crystal, symmetry, system, method, remark, result
baddeleyite (ZrO2), -, "Al_Zr–Vac_O pair, charge +2, spin 1/2, on the O site with 3 Zr at a mean 2.09 Å, about C1 symmetry, nucleus: O with 1 Al at 1.85 Å and 2 Zr at 2.09 to 2.20 Å, 2.38 Å from the atom with the most spin", HSE06, -, isotropic ¹⁷O hyperfine coupling a -34.3 MHz; axial ¹⁷O hyperfine coupling b (A∥ = a + 2b) -19.5 MHz; quadrupole coupling eQVzz/h of ¹⁷O -2.48 MHz; field-gradient asymmetry η 0.82; net spin on the atom (in its Voronoi cell) 0.115 electrons; net s spin on the atom (in its PAW sphere) 0.005 electrons
HfO2 (hafnium oxide), Pca2_1, "Ti_Hf–H_i pair, charge +2, spin 1/2, about C1 symmetry, nucleus: O with 3 Hf at 2.01 to 2.20 Å, 4.97 Å from the atom with the most spin", DD-PBE0 on HSE06 geometries, the electron may be partly the host's own, isotropic ¹⁷O hyperfine coupling a -3.34 MHz; axial ¹⁷O hyperfine coupling b (A∥ = a + 2b) -3.46 MHz; quadrupole coupling eQVzz/h of ¹⁷O 1.80 MHz; net spin on the atom (in its Voronoi cell) 0.019 electrons
HfZrO4, Pc, "C on O's site next to Ti on Hf's site, polar orthorhombic phase, Hf and Zr in alternate (001) planes, charge -1, spin 1/2, on the O site with 2 Hf and 1 Zr at a mean 2.11 Å, about C1 symmetry, nucleus: O with 2 Hf at 2.04 to 2.15 Å and 1 Zr at 2.15 Å, 2.72 Å from the atom with the most spin", DD-PBE0 on HSE06 geometries, this charge is never the stable one, isotropic ¹⁷O hyperfine coupling a -17.3 MHz; axial ¹⁷O hyperfine coupling b (A∥ = a + 2b) -6.43 MHz; quadrupole coupling eQVzz/h of ¹⁷O 1.60 MHz; net spin on the atom (in its Voronoi cell) 0.042 electrons
alpha-Al2O3, -, "Zn_Al–Vac_O pair, charge 0, spin 1/2, about C1 symmetry, nucleus: O with 4 Al at 1.85 to 2.01 Å, 4.01 Å from the atom with the most spin", PBEsol on HSE06 geometries, -, isotropic ¹⁷O hyperfine coupling a -25.3 MHz; axial ¹⁷O hyperfine coupling b (A∥ = a + 2b) -4.29 MHz; quadrupole coupling eQVzz/h of ¹⁷O 2.77 MHz; net spin on the atom (in its Voronoi cell) 0.030 electrons
monoclinic Ga2O3, -, "point defect Mo_Ga, charge +1, spin 1, on the Ga site with 6 O at a mean 2.00 Å, about C1 symmetry, nucleus: O with 2 Ga at 1.84 to 1.96 Å and 1 Mo at 2.03 Å, 2.03 Å from the atom with the most spin", DD-PBE0 on HSE06 geometries, -, isotropic ¹⁷O hyperfine coupling a -2.03 MHz; axial ¹⁷O hyperfine coupling b (A∥ = a + 2b) -3.75 MHz; quadrupole coupling eQVzz/h of ¹⁷O 4.73 MHz; net spin on the atom (in its Voronoi cell) 0.092 electrons